| Crystal | Symmetry | System | Theory | Remark | Result |
|---|---|---|---|---|---|
| Ru(0001), with a quarter layer of O in hcp hollows (2×2) | - | Hf atom (bonded to 4 Cl, and to O of the surface) of intact adsorbed HfCl4, coverage 0.99 per nm² | r2SCAN ΔSCF on r2SCAN+rVV10 geometries | its lab check passed, but had no case like this; its calibration, in a metal, may not carry over; less sure for a transition metal in a compound | Hf 4f7/2 binding energy (referenced to the Fermi level, calibrated to one measured line) 16.25 eV |
| OH-covered Si-terminated IrSi(011) (cell axes b < a < c) | - | simulation cell of 1.57 nm² in the surface plane | RPBE//rev-vdW-DF2 | not checked against measurements | E$_{f}$ per adsorbate at 0.6 nm⁻² (average, referenced to H$_{2}$O(g) and H$_{2}$(g)) -0.97 eV; E$_{f}$ per adsorbate at 2.5 nm⁻² (average, referenced to H$_{2}$O(g) and H$_{2}$(g)) -1.00 eV; E$_{f}$ per adsorbate at 5.1 nm⁻² (average, referenced to H$_{2}$O(g) and H$_{2}$(g)) -1.03 eV; E$_{f}$ per adsorbate at 5.7 nm⁻² (average, referenced to H$_{2}$O(g) and H$_{2}$(g)) -0.86 eV |
| reaction IrCp(CO)2* + O* → Ir(cyclo[CCHCHCHCH])(CO)2* + OH* on Ir(211) | - | - | harmonic transition-state theory on RPBE//rev-vdW-DF2 | a pose with a barely broken bond is lower | log10 k$_{fwd}$ (s⁻¹ per site, unit coverages) at 200 °C -11.2; log10 k$_{fwd}$ (s⁻¹ per site, unit coverages) at 300 °C -6.9; log10 k$_{fwd}$ (s⁻¹ per site, unit coverages) at 400 °C -4.0 |
| clean TiN(100) surface | - | intact adsorbed CF3COOH, adsorbed at an areal density of 0.86/nm² | r2SCAN on r2SCAN+rVV10 geometries | at best metastable, as a reacted form is lower | adsorbate-modified work function 3.13 eV |
| S substitutional at the Hf site of freestanding single-layer 1T-HfS$_{2}$ | - | - | r2SCAN+rVV10 | such values missed their lab check | charge-state transition level (0/2+) referenced to the VBM -0.51 eV; charge-state transition level (0/2+) under the CBM 2.13 eV; (+2/0) transition level referenced to vacuum -7.21 eV; charge-state transition level (2-/0) referenced to the VBM 1.56 eV; charge-state transition level (2-/0) under the CBM 0.06 eV; (0/-2) transition level referenced to vacuum -5.15 eV |
| bare Mo(110) slab | - | MoOCl4 adsorbed on a full inhibitor layer of 3-hexyne (bound by hexyne → C6H9* + ½ H2; 3.3 per nm²), lateral cell area: 1.54 nm² | rev-vdW-DF2//r2SCAN+rVV10 | not checked against measurements; the adsorbed precursor is ionized, so this holds only at about one per cell | energy change on adsorption of the intact molecule (negative if bound) -1.57 eV |
| La_Hf–V_O complex at the 180° (100) domain wall in orthorhombic Pca2_1 HfO$_{2}$ | - | with the tetragonal pattern reversed and the polar layers in register, charge +1, defect at (0, 0, 0) and (0.25, -0.25, -0.25) of the non-polar parent's cell, 3-fold O site, one defect per 51 Å² of wall | r2SCAN+rVV10 | not checked against measurements; the wall slides freely from some places; the wall is held partway through a step, so it depends on the defects' spacing; uncorrected for its images' field, which can attract the wall | E$_{b}$ to the domain wall (positive if attractive) 0.908 eV |
| aqueous-phase [TaO(NH$_{3}$)(OH)$_{3}$(H$_{2}$O)] | - | S = 0 state in a distorted octahedral environment | ωB97M-V/SMD//B3LYP-D4 with no outer waters | - | E$_{HOMO}$ -10.621 eV; orbital energy of the possibly diffuse LUMO 0.695 eV; implicit-solvent free energy of solvation -191.9 kJ mol⁻¹; molecular dipole moment 15.02 D |
| Si(100)-(2×1) with two Cl atoms per dimer, one at each end | - | N atom (in N2, which has no bond to the surface; bonded to N; one of 2 alike) of reacted N2O (split into N2 (with no bond to the surface) and O (on Si)), adsorbed at an areal density of 0.85/nm² | r2SCAN ΔSCF on r2SCAN+rVV10 geometries | other products may be lower; less sure, as electrons probably drifted into a level that the hole pulls down; a charge-transfer final state, so the main line may lie higher | N 1s binding energy (referenced to the vacuum level of the adsorbate-free surface, calibrated to one measured line) 406.71 eV |
| α-quartz SiO2 | P3221 | Re on Si's site, charge -1, spin 2, about C2 symmetry, nucleus: Si with 4 O at 1.57 to 1.63 Å, 3.31 Å from the atom with the most spin, mean of 2 alike | HSE06 | the ground state is unsure; the isotropic part lacks core polarization | ²⁹Si principal hyperfine coupling constant (smallest in magnitude) -6.90 MHz; intermediate-magnitude principal value of the ²⁹Si hyperfine tensor -7.73 MHz; ²⁹Si A-tensor eigenvalue of greatest magnitude -9.33 MHz |
| amorphous In-Ga-Zn oxide (In:Ga:Zn = 2:1:2) | - | Ga atom (bonded to 4 O at 1.79 to 1.87 Å) (the higher in coupling of 2 such), defect-free, quenched sample 4 | r2SCAN | such values missed their lab check; a learned potential made the glass | C_Q (e²qQ/h) of ⁷¹Ga -13.3 MHz; η$_{Q}$ 0.40 |
| H/Ge(100)-(2×1) at one H per dimer atom | - | reaction PH3 → PH2* + H*, 10 Pa gas pressure, 1.28 nm² cell | transition-state theory on ωB97M-V//r2SCAN+rVV10 | r2SCAN+rVV10 missed its lab check on sticking probabilities; the product can fall back, so it assumes a further step that takes 1 s | log10 of the site-normalised net rate (s⁻¹) at 150 °C, parallel reactions not considered -15.5; log10 of the site-normalised net rate (s⁻¹) at 250 °C, parallel reactions not considered -12.2; log10 of the site-normalised net rate (s⁻¹) at 350 °C, parallel reactions not considered -10.4; log10 of the site-normalised net rate (s⁻¹) at 450 °C, parallel reactions not considered -10.4 |
| isolated Au adatom at the A step of stepped Al(111) (square microfacet) | - | - | r2SCAN+rVV10 | this method missed its lab check on barriers | terrace hopping barrier, upper terrace 0.140 eV; diffusion barrier for hopping along the lower step edge 0.509 eV; activation energy for hopping down over the step edge, starting at the upper edge 0.214 eV; additional step-edge barrier for hopping down, taken as descent saddle energy minus terrace saddle energy 0.044 eV; push-out barrier for step descent, from the upper edge 0.013 eV; Ehrlich–Schwoebel barrier for exchange (step-descent saddle energy minus terrace saddle energy) -0.157 eV |
| 4-formula-unit SrTiO$_{3}$ perovskite supercell with 1 Hf substituted for Ti | - | film orientation: (001), biaxial strain: +1%, SG: P1, axes: pseudocubic, a ≤ b | PBEsol on r2SCAN+rVV10 geometries | not checked against measurements; for one orientation of the dopants | site-averaged aa component of the Ti Born effective charge tensor 6.22 e; avg. Ti Born effective charge (BEC, bb component) 6.23 e; mean Ti Born charge Z* parallel to the c axis 6.47 e; site-averaged aa component of the O Born effective charge tensor -2.93 e; avg. O Born effective charge (BEC, bb component) -2.94 e; mean O Born charge Z* parallel to the c axis -3.00 e |
| Ge-doped, O-deficient polar orthorhombic Pca2_1 Hf$_{0.5}$Zr$_{0.5}$O$_{2}$ with Ge on 6.25% of cation sites and uncompensated vacancies on 1.56% of O sites | - | zero pressure, single Hf$_{15}$Zr$_{15}$Ge$_{2}$O$_{63}$ SQS realization, uniform (no nucleation or domain walls) switching via Pbcm with through-plane O displacement past the cations | r2SCAN+rVV10 | this method missed its lab check; real films switch at far lower fields | intrinsic E$_{c}$ from the steepest slope of the path (forward) 15.5 MV/cm; homogeneous-switching coercive field from the path's steepest slope, backward 14.9 MV/cm |
| wurtzite AlN | P6$_{3}$mc | phosphorus dopant on an aluminum site, charge +1, spin 1/2, about Cs symmetry, nucleus: N with 1 P at 1.75 Å and 3 Al at 1.93 to 1.98 Å, 1.75 Å from the atom with the most spin, mean of 2 alike | HSE06 | this charge is never the stable one | ¹⁴N principal hyperfine coupling constant (smallest in magnitude) 51.1 MHz; ¹⁴N A-tensor eigenvalue of intermediate magnitude 51.4 MHz; ¹⁴N hyperfine A-tensor eigenvalue with the largest absolute value 64.7 MHz; core polarisation term of the ¹⁴N isotropic HFCC -3.39 MHz |